First-principles data

Crystal & Space group & System & Theory & Frequency below which heat is carried in 100 nm grains (50%) [cm-1] & Frequency below which heat is carried in 100 nm grains (90%) [cm-1] \\
\hline
Al$_{2}$Te$_{5}$ & #12 & calculated at 600 K & r2SCAN+rVV10 & 45 & 119 \\
Ni3P-type Ta$_{3}$Ge & - & calculated at 600 K & DFT-r2SCAN & 52 & 105 \\